r2SCAN predicts that MgCd3SnSiO8 (space group R3m) has an E_mix (ref. Mg4SnSiO8 and Cd4SnSiO8, both F-43m) of 27.56 meV atom⁻¹.